Computed values

Calculations on triclinic Cl8GeHf in P-1 with HSEsol yield a calculated lowest direct bandgap of 5.52 eV, a calculated SOC-corrected band gap of 5.46 eV, a crystallographic density Dx of 2.58 g/cm3 and an energy relative to competing phases of 2 meV per atom.
Calculations on monoclinic Zn(OH)2·H2O in P21 with HSE06 hybrid DFT yield a calculated lowest direct bandgap of 4.85 eV.
With r2SCAN+U, we obtain for tetragonal manganese(II) chloride in P42/mnm a calculated lowest direct bandgap of 4.08 eV.
With HSE06 hybrid DFT, we obtain for chalcopyrite copper indium sulfide in I-42d a calculated lowest direct bandgap of 1.20 eV. In the lab, CuInS2 (I-42d) shows a band gap of 1.54 eV (direct).